First-principles data

1. MnSnSe4 (space group C2/m), two-dimensional structure, 1-layer-thick film: DFT-r2SCAN total magnetic moment per atom 0.5 Bohr magnetons per atom
2. YNp3Sb4 (space group Pm-3m): HISS total magnetic moment per atom 1.5 Bohr magnetons per atom
3. Cs2InCrI2Cl4 (space group I4/mmm): DFT (LDA) total magnetic moment per atom 0.3 Bohr magnetons per atom
4. RbGdO2 (space group R-3m), (11-20)-oriented surface, 3.5 Å thick film: HISS total magnetic moment per atom 1.8 Bohr magnetons per atom
5. ScZrRuCo (space group P4mm): mBEEF (remark: doubtful) total magnetic moment per atom 0.1 Bohr magnetons per atom
6. CrMo2Co5 (space group Cmmm): PBEsol+SOC total magnetic moment per atom 0.1 Bohr magnetons per atom
7. SrRuPb2O6 (space group P21/c): mBEEF total magnetic moment per atom 0.2 Bohr magnetons per atom
8. MoGeO4 (space group I41md): DFT-r2SCAN total magnetic moment per atom 0.3 Bohr magnetons per atom
9. WFePt2 (space group P4/mmm), (110)-oriented surface, 7.7 Å thick film: HSEsol total magnetic moment per atom 0.9 Bohr magnetons per atom
10. Mo4ReS9Te (space group Cm), sheet, 2 layers: r²SCAN+D3(BJ) total magnetic moment per atom 0.0 Bohr magnetons per atom
11. W2Fe3P (space group P63/mmc), (10-10)-oriented surface, 8.2 Å thick film: DFT-r2SCAN total magnetic moment per atom 1.2 Bohr magnetons per atom
12. RhNi4 (space group I4/m), (101)-oriented surface, 9.0 Å thick film: optB88-vdW total magnetic moment per atom 0.7 Bohr magnetons per atom
13. TiPd2Sn, (100) surface slab, t_film ≈ 8 Å, surface ∥ parent {110}_tet, Rh replacing the outermost Pd: HISS total magnetic moment per atom 0.3 Bohr magnetons per atom
14. TiTa2Te4 (space group C2/m), (110)-oriented surface, 6.9 Å thick film: DFT-r2SCAN total magnetic moment per atom 0.3 Bohr magnetons per atom
15. Co2Ni3Al2 (space group C2/m), (100)-oriented surface, 7.5 Å thick film: DFT-r2SCAN total magnetic moment per atom 0.6 Bohr magnetons per atom
16. VInF3 (space group C2/m), (010)-oriented surface, 8.0 Å thick film: r²SCAN+D3(BJ)-ATM total magnetic moment per atom 0.5 Bohr magnetons per atom